compound, space group, functional, percent change of axes for 1 percent of volume (a), percent change of axes for 1 percent of volume (c)
Cu₂ZnSnSe₄, I4̄2m, r²SCAN, 0.34, 0.33
Sb₂TeSe₂, R3̄m, r²SCAN+rVV10, 0.16, 0.68
MnCo₅Ga₄, P4/mmm, r²SCAN, 0.37, 0.26
AgBiTe₂, R3̄m, r²SCAN+rVV10, 0.31, 0.38